Task: estimate the PBEsol result for RhGeS (P21/c).
Answer: heat of formation -0.6 eV atom⁻¹